First-principles data

Q: What does ωB97M-V/SMD//B3LYP-D4 with no outer waters give for aqueous [PbF2(OH)]⁻ (trigonal pyramidal, singlet)?
A: The highest occupied molecular orbital (HOMO) energy is -9.313 eV, the LUMO level (possibly a diffuse orbital) is 1.075 eV, the continuum-model energy of solvation is -326.8 kJ mol⁻¹ and the dipole moment about the center of mass is 12.19 D.

Q: What does ωB97M-V/SMD//B3LYP-D4 with no outer waters give for Cu(C7H3NO4)(H2O)⁻ (aq) (distorted T-shaped, singlet, ligand bound by 1 carboxyl O and 1 ring N; ligand, in any protonation state: dipicolinate)?
A: The highest occupied molecular orbital (HOMO) energy is -8.206 eV, the LUMO level (possibly a diffuse orbital) is 0.431 eV, the continuum-model energy of solvation is -261.7 kJ mol⁻¹ and the dipole moment about the center of mass is 1.70 D.

Q: What does ωB97M-V/SMD//B3LYP-D4 with no outer waters give for the aqueous species Ce(C2H4O2)(OH)(H2O)7³⁺ (capped square antiprismatic, singlet, ligand bound by 1 carboxyl O, protonated at carboxyl O; ligand, in any protonation state: acetate)?
A: The highest occupied molecular orbital (HOMO) energy is -11.613 eV, the LUMO level (possibly a diffuse orbital) is -2.438 eV, the continuum-model energy of solvation is -1759.5 kJ mol⁻¹ and the dipole moment about the center of mass is 10.84 D.

Q: What does ωB97M-V/SMD//B3LYP-D4 with no outer waters give for the uncharged aqueous species [B(HO2)(OH)2] (trigonal planar, singlet, ligand bound by 1 O, protonated at O; ligand, in any protonation state: peroxide)?
A: The highest occupied molecular orbital (HOMO) energy is -11.080 eV, the LUMO level (possibly a diffuse orbital) is 0.664 eV, the continuum-model energy of solvation is -55.9 kJ mol⁻¹ and the electric dipole moment is 3.67 D.